Calculated properties

Within HSE06, the (102) surface plane of tetragonal La-1111 (terminated by FeO over As, from the bulk band edges) is found to have a VBM depth below vacuum of 4.2 eV.